Computed values

r2SCAN gives the B atom at the coherent Rh/Ru interface with Rh(111) ∥ Ru(0001) (most stable site, one solute atom per 0.75 nm², matched at 1:1 surface cells, rotated by 0°, Ru strained by -0.6% and -0.6%) (remark: an idealized interface, with no sites tried inside the Ru) a shortest B–Rh interatomic distance involving the solute of 2.02 Å, a net Bader charge of the B solute of 0.28 e and a Voronoi volume of the B solute of 8.4 Å³. r2SCAN predicts that B segregant at the Σ11 (113)[1-10] STGB in fcc Rh (optimal segregation site, A = 0.84 nm² per solute atom) has a shortest B–Rh interatomic distance involving the solute of 2.09 Å, a net Bader charge of the B solute of 0.21 e and a Voronoi volume of the B solute of 8.9 Å³.